{"compound": "Ga5N2SbAs2", "space_group": "#1", "method": "PBEsol", "formation energy referenced to the C2 phases of Ga5N2As3 and Ga5N2Sb3 [meV atom⁻¹]": 16.38}
{"compound": "Ga5N2Sb2As", "space_group": "C2", "method": "PBEsol", "formation energy referenced to the C2 phases of Ga5N2As3 and Ga5N2Sb3 [meV atom⁻¹]": 17.79}